Calculated properties

compound  symmetry  system  functional  remark  result
α-Al2O3  R-3c, rhombohedral  complex formed by a Ga-on-Al substitution and a Zn-on-Al substitution (Ga_Al–Zn_Al), charge +1, spin 1, about C1 symmetry, nucleus: O with 3 Al at 1.89 to 1.96 Å and 1 Zn at 2.07 Å, 2.63 Å from the atom with the most spin  PBEsol on HSE06 geometries  HSE06, which gave the structure, may spread the hole too far  isotropic ¹⁷O hyperfine coupling a -8.94 MHz; axial ¹⁷O hyperfine coupling b (A∥ = a + 2b) -17.7 MHz; quadrupole coupling eQVzz/h of ¹⁷O -3.76 MHz; net spin on the atom (in its Voronoi cell) 0.233 electrons
monoclinic ZrO2  P21/c, monoclinic  complex formed by a La-on-Zr substitution and a N-on-O substitution (La_Zr–N_O), charge +1, spin 1/2, on the O site with 3 Zr at a mean 2.09 Å, about C1 symmetry, nucleus: O with 1 N at 1.38 Å and 3 Zr at 2.29 to 2.33 Å, 1.38 Å from the atom with the most spin  HSE06  -  isotropic ¹⁷O hyperfine coupling a -13.4 MHz; axial ¹⁷O hyperfine coupling b (A∥ = a + 2b) -23.6 MHz; quadrupole coupling eQVzz/h of ¹⁷O -11.6 MHz; field-gradient asymmetry η 0.47; net spin on the atom (in its Voronoi cell) 0.128 electrons; net s spin on the atom (in its PAW sphere) 0.002 electrons
baddeleyite-type HfO2  -  complex formed by a Zr-on-Hf substitution and a Cu interstitial (Zr_Hf–Cu_i), charge +2, spin 1/2, about C1 symmetry, nucleus: O with 1 Cu at 1.90 Å and 3 Hf at 2.14 to 2.20 Å, 1.9 Å from the atom with the most spin, the lower in isotropic coupling's size of 2 such  r2SCAN on HSE06 geometries  in a test radical the isotropic part was over 25% off the all-electron value  isotropic ¹⁷O hyperfine coupling a -36.0 MHz; axial ¹⁷O hyperfine coupling b (A∥ = a + 2b) -18.6 MHz
HfZrO4  Pc  Co on Hf's site, polar orthorhombic phase, Hf and Zr in alternate (001) planes, charge -2, spin 3/2, about C1 symmetry, nucleus: O with 2 Zr at 2.11 to 2.21 Å, 1 Co at 2.14 Å and 1 Hf at 2.19 Å, 2.14 Å from the atom with the most spin  r2SCAN on HSE06 geometries  in a test radical the isotropic part was over 25% off the all-electron value  isotropic ¹⁷O hyperfine coupling a -11.9 MHz; axial ¹⁷O hyperfine coupling b (A∥ = a + 2b) -2.50 MHz